| formula | symmetry | method | density ρ [g/cc] | cohesive energy per atom [eV per atom] | DOS(E_F) [per eV per atom] |
|---|---|---|---|---|---|
| Mn1 Rh2 Y1 | #225 | r2SCAN | 8.58 | 5.18 | 0.45 |
| Ge2 Sr1 | #194 | r2SCAN | 5.04 | 3.70 | 0.217 |